Simulation summary

Formula  Space group  Case  Method  Remark  Result
zirconium boride  #191  substitutional Li impurity at the Zr site  r2SCAN meta-GGA  not checked against measurements; may not be converged with the cell's size  solution energy of Li relative to bulk Li and bulk Zr 2.95 eV
Ta2AlC  P63/mmc  interstitial Os  RPBE on r2SCAN geometries  not checked against measurements  dissolution energy of Os, referenced to bulk Os 1.69 eV
hafnium metal  #194  Mn in an interstitial position  PBEsol on r2SCAN geometries  not checked against measurements  dissolution energy of Mn, referenced to bulk Mn 1.83 eV
trimolybdenum silicide  #223  substitutional Ir impurity at the Mo site  r2SCAN meta-GGA  not checked against measurements  solution energy of Ir relative to bulk Ir and bulk Mo 0.85 eV